First-principles data

Cu2MgSnSe4 (space group I-42m), wavelength: 248 | HSE06 with independent particles | absorption coefficient α at λ = 248 nm from the HSE06 band structure 69.52 per μm | ε_∞ (HSE06-IPA) 6.86
tetragonal Ag2HgSiTe4 (space group I-4, #82), wavelength: 248 | HSE06 with independent particles | absorption coefficient α at λ = 248 nm from the HSE06 band structure 86.07 per μm | ε_∞ (HSE06-IPA) 8.77